Crystal & Space group & Case & Theory & Remark & Energy relative to the Pm order [meV/atom] \\
\hline
Pd$_{2}$Ba$_{2}$SeS$_{3}$ & P$\bar{1}$, #2 & - & r2SCAN & - & -2.969 \\
PdAg$_{3}$PtNb & C2/m, #12 & - & LDA & doubtful: it includes the strain energy of another functional's geometry & 10.64 \\
Ca3SrSiGe & Cm & - & HSE06 & doubtful: it includes the strain energy of another functional's geometry & -0.002 \\
Mo$_{2}$SSe$_{3}$ & P1, #1 & - & r2SCAN+rVV10 & - & 19.94 \\
SrBaH$_{2}$Br$_{4}$ & P1, #1 & P1 configuration, 58% heteroatomic pairs & PBE0 & doubtful: it includes the strain energy of another functional's geometry & 4.879 \\
Bi4SeSTe4 & C2/m & C2/m order with 67% unlike pairs & LDA & doubtful: it includes the strain energy of another functional's geometry & 0.159 \\
GaIn$_{3}$TeSe$_{2}$S & Cm, #8 & Cm configuration, 50% heteroatomic pairs & SOGGA11 & doubtful: it includes the strain energy of another functional's geometry & 4.931 \\
Ni$_{4}$RuCo$_{3}$Si$_{4}$ & P$\bar{1}$, #2 & - & r2SCAN+rVV10 & doubtful: it includes the strain energy of another functional's geometry & 32.17 \\
NiRhSi$_{3}$Ge & Cm, #8 & - & PET-OMat-S (machine-learned potential) & - & 5.015 \\
In$_{4}$N$_{3}$P & Cm, #8 & - & HSE12s & doubtful: it includes the strain energy of another functional's geometry & -4.162 \\
W$_{3}$MoTe$_{8}$ & Cc, #9 & - & optB88-vdW & doubtful: it includes the strain energy of another functional's geometry & -1.046 \\
Co$_{2}$MoTi$_{3}$Si$_{2}$Ge & Amm2, #38 & - & MACE-MPA-0 (machine-learned potential) & - & 29.80 \\
TaNbS4 & Cm & - & vdW-DF-cx & doubtful: it includes the strain energy of another functional's geometry & 1.235 \\
CaSrBa$_{2}$Se$_{3}$S & C2/m, #12 & C2/m configuration, 42% heteroatomic pairs & PBEsol & - & -0.047 \\
AgCuY$_{2}$Se$_{4}$ & C2/m, #12 & C2/m configuration, 0% heteroatomic pairs & r2SCAN & - & 4.447 \\
Pb$_{3}$GeSe$_{4}$ & C2/m, #12 & - & N12 & doubtful: it includes the strain energy of another functional's geometry & -6.247 \\
Mo$_{2}$Se$_{3}$Te & Cm, #8 & - & MACE-MPA-0 (machine-learned potential) & doubtful: it includes the strain energy of another functional's geometry & 6.234 \\
Fe$_{2}$S$_{3}$N & Cc, #9 & - & HSE12s & doubtful: it includes the strain energy of another functional's geometry & 39.84 \\
Pt$_{3}$PdSi$_{4}$ & P$\bar{1}$, #2 & - & rMS-RPBEl & doubtful: it includes the strain energy of another functional's geometry & -2.204 \\
AlIn3S4 & Cc & - & HSE06 & doubtful: it includes the strain energy of another functional's geometry & -8.420 \\
ZnMgO$_{2}$ & Cm, #8 & - & MACE-MPA-0 (machine-learned potential) & - & 2.122 \\
TlLa$_{2}$NaSe$_{3}$S & C2/m, #12 & C2/m configuration, 50% heteroatomic pairs & vdW-DF2 & doubtful: it includes the strain energy of another functional's geometry & 10.45 \\
Zn2SSe & Cm & - & PBEsol & - & 1.834 \\
WHfO$_{5}$ & C2/m, #12 & Cm configuration, 71% heteroatomic pairs & PBEsol & - & -39.01 \\